Calculated properties

HSE06 run on aluminum vanadium oxide AlV2O4 [I4_1/amd] finished: average altermagnetic spin splitting (HSE06) = 0.227 eV